Simulation summary

ZrHfSc3CN4 (#107); r²SCAN; volume 12 Å³ per atom
Si5O4Se6 (#84); r²SCAN; volume 50 Å³ per atom
NpHO (#166); r²SCAN; volume 14 Å³ per atom
WTaBC (#63); GGA-PBEsol; volume 11 Å³ per atom
Sc8CsTe10 (#147); r²SCAN; volume 29 Å³ per atom
Al2BaC2 (#164); r²SCAN; volume 15 Å³ per atom
CuAg15B16O32 (#1); r2SCANh; volume 14 Å³ per atom
barium ditelluride (#140); r2SCAN+rVV10; volume 39 Å³ per atom